First-principles data

With PBEsol, we obtain for Ta4AuC2As (P-6m2) (remark: without LO-TO splitting) a highest Γ-point phonon frequency of 667 cm⁻¹. With Stillinger-Weber (force field), we obtain for ordered HgSe<sub>0.2</sub>Te<sub>0.8</sub> (I-4, #82) (remark: without LO-TO splitting) a highest Γ-point phonon frequency of 200 cm⁻¹. With PET-OMAD-S (machine-learned potential), we obtain for Pt<sub>3</sub>GeBi<sub>5</sub> (P31m, #157) (remark: without LO-TO splitting) a highest Γ-point phonon frequency of 213 cm⁻¹. Calculations on Cs<sub>2</sub>TaBr<sub>6</sub> (P-3m1, #164) with PBEsol (remark: without LO-TO splitting) yield a highest Γ-point phonon frequency of 207 cm⁻¹.